Simulation summary

* wurtzite indium(III) antimonide(11-20) surface (P63mc, hexagonal), 9.4 Å thin film: DFT (PBE) ⟨dNN⟩ 2.847 Å, film thickness t from the outermost nuclear positions 7.560 Å, smallest interatomic separation 2.831 Å
* MgSnO2 (P21/m), (010) surface, 3.6 Å film: DFT (PBEsol) ⟨dNN⟩ 2.003 Å, film thickness t from the outermost nuclear positions 1.825 Å, smallest interatomic separation 1.961 Å
* Co1 Ni1 Si4(101) surface (P4/mmm, tetragonal), 6.2 Å thin film: DFT (PBEsol) ⟨dNN⟩ 2.274 Å, film thickness t from the outermost nuclear positions 4.445 Å, smallest interatomic separation 2.251 Å
* rutile vanadium dioxide(001) surface (P42/mnm, tetragonal), 4.3 Å thin film: DFT (PBE) ⟨dNN⟩ 1.809 Å, film thickness t from the outermost nuclear positions 2.756 Å, smallest interatomic separation 1.797 Å
* C5 Ta4 V1(010) surface (Immm, orthorhombic), 6.6 Å thin film: DFT (PBEsol) ⟨dNN⟩ 2.120 Å, film thickness t from the outermost nuclear positions 4.593 Å, smallest interatomic separation 1.968 Å
* germanium oxide (GeO2), film with its surfaces parallel to the (100) planes, ~11 Å thick, outermost O replaced by S: DFT (PBEsol) ⟨dNN⟩ 1.920 Å, vertical height h between the lowest and highest atoms 11.88 Å, dNN between a substituted site and the rest of the film 2.178 Å
* Ag1 I4 In1 (P2/m, monoclinic), two-dimensional structure, thickness of 3 layers: PBE+D3(BJ) ⟨dNN⟩ 2.940 Å, vertical height h between the lowest and highest atoms 16.98 Å, average interlayer spacing 6.728 Å
* Ca1 N1 Sr1(110) surface (P2/m, monoclinic), 9.5 Å thin film: DFT (r2SCAN) ⟨dNN⟩ 2.412 Å, film thickness t from the outermost nuclear positions 8.002 Å, smallest interatomic separation 2.319 Å